Simulation summary

tantalum monophosphide (TaP) (I4₁md, no. 109), (112) slab; BEEF-vdW, on RPBE's structures; adsorption energy of N by BEEF-vdW -1.24 eV
Ru2Rh3 (R-3m), (0001) surface; BEEF-vdW, on RPBE's structures; adsorption energy of N by BEEF-vdW -0.20 eV; adsorption energy of O by BEEF-vdW 0.26 eV; adsorption energy of N less that of O by BEEF-vdW -0.46 eV